First-principles data

r²SCAN + spin-orbit coupling run on C10H16N6O6 (P21/c, monoclinic) finished: r2SCAN band gap with spin-orbit coupling = 4.04 eV